Computed values

Cu₂InSb (Pmma, orthorhombic) / MACE-MPA-0 (machine-learned potential) / Hill shear modulus 23.21 GPa / aggregate Young's modulus Y (VRH) 62.61 GPa
Ni₃Si (Pm3̄m, cubic), lattice parameters set to Ni₃Ge values / DFT-LDA / average Fermi velocity 1.641 10⁵ m/s / Hill shear modulus 104.8 GPa / aggregate Young's modulus Y (VRH) 269.1 GPa / elastic stiffness c11 316.7 GPa / elastic stiffness c12 152.4 GPa / elastic stiffness c44 123.4 GPa; vs expt.: unstrained Ni3Si (Pm-3m): Young's modulus 139.3 GPa
Hf₂TiMoSi₄ (Pmmm, orthorhombic), at 9 GPa / DFT (PBE) / maximum first-shell bond length around silicon 2.977 Å / relative change in volume ΔV/V_0 -5.761 %
Ru₂PtNi (P4/mmm, tetragonal) / RPBE / bulk elastic modulus 255 GPa
ScGa2Al3N6 (C2/m) / DFT (PBEsol) / wavenumber of the lowest-lying optical phonon at the Brillouin zone centre (negative if imaginary) 161.6 cm⁻¹
antiperovskite Li₃OCl / SevenNet-0 (machine-learned potential) / V/N 11.9 Å3/atom
WSeTe (P6₃mc, hexagonal) / r²SCAN+rVV10 / elastic stiffness c33 49.26 GPa / elastic stiffness c44 18.24 GPa / Voigt-Reuss-Hill Poisson ratio ν_VRH 0.194
PdNiSi₂ (P2₁/m, monoclinic), under biaxial strain of +0.75% in the (001) plane / DFT (PBEsol) / maximum first-shell bond length around palladium 2.826 Å / relative change in the (001) interplanar spacing -0.792 %